Ga5Al2P3Sb4 [R3m, rhombohedral] by DFT-LDA (remark: doubtful: it includes the strain energy of another functional's geometry) → formation enthalpy -0.20 eV atom⁻¹